Simulation summary

AgGa(Te0.25S0.75)2 (I-42d, tetragonal), statistically disordered mixed crystal; r2SCAN+rVV10; ΔE_mix 28.7 meV/atom; symmetric Margules parameter W 0.306 eV per shared site; crystal density 5.19 g/cm^3; departure of the cell volume from Vegard's law (positive if larger) -0.4 %
zinc blende BN, Fe_i migration, q=+2; RPA+ on r2SCAN's orbitals (remark: At the highest saddle the closed shell isn't the lowest electronic state; this method missed its lab check); E_mig for diffusion in three dimensions 3.40 eV
cubic Y4Ge3 (I-43d, cubic), (110) slab, terminated by YGe over 2 Y; r2SCAN; work function Φ 3.36 eV
hexagonal HoAgSn (P63mc, hexagonal), (10-10) slab, terminated by AgSn over 2 Ho; r2SCAN; surface energy σ 1.38 J/m²
Na6CoS4 (P63mc), (11-20) surface, ending in Na (out of NaS) over S (out of NaS), Na, Na2CoS2, Na, NaS, NaS and Na, from the bulk band edges; r2SCAN; electron affinity χ 1.37 eV
monoclinic Ba6Te3SeS2 (C2/m, monoclinic), v_Te defect, site at 0 0 0, multiplicity 2, Wyckoff letter a; r2SCAN+rVV10 with HSE06 band edges (remark: further charges may be stable); E(2+/+) - E_VBM 1.35 eV; E_CBM - E(2+/+) 1.00 eV
monoclinic GaVO4 (C2/m, monoclinic), Va_Ga defect, in the growth limit that most favours this defect; r2SCAN with HSE06 band edges (remark: further charges may be stable); formation energy at the VBM for charge state +3 1.76 eV; formation energy at the VBM for charge state +2 2.41 eV; formation energy at the VBM for charge state +1 3.36 eV; formation energy at the VBM for charge state 0 4.98 eV; formation energy at the VBM for charge state -1 6.71 eV; formation energy at the VBM for charge state -3 9.40 eV
triclinic NaMo6Cl13 (P-1, triclinic), (01-1) slab, terminated by Na (out of NaCl) over Cl (out of NaCl) and Cl; r2SCAN+U+rVV10; outward displacement of the outermost Na atoms relative to the slab centre -0.91 angstrom